* Y_Mo in free-standing monolayer 2H-MoS₂: HSE (remark: not checked against measurements) formation energy when neutral (from hcp Y and bcc Mo) 1.39 eV
* CO_Se defect in free-standing single-layer 2H-WSe₂: rev-vdW-DF2 (remark: a lower bound, as the guest's own compounds aren't counted; not checked against measurements) formation energy when neutral (W-rich, with C from graphite and O from O2 gas) -0.07 eV, formation energy when neutral (Se-rich, with C from graphite and O from O2 gas) 0.67 eV
* Na adsorbed on free-standing single-layer 2H-WS₂: r2SCAN+rVV10 (remark: depends on the cell's size; not checked against measurements) formation energy when neutral (from bcc Na) -0.04 eV
* Fe_Mo in free-standing monolayer 2H-MoSe₂: r2SCAN+rVV10 (remark: not checked against measurements) formation energy when neutral (from bcc Fe and bcc Mo) 2.93 eV
* a vacancy of Mo in free-standing monolayer 2H-MoTe2: rev-vdW-DF2 (remark: not checked against measurements) formation energy when neutral (from bcc Mo) 3.82 eV, formation energy when neutral (Mo-rich) 3.82 eV, formation energy when neutral (Te-rich) 3.29 eV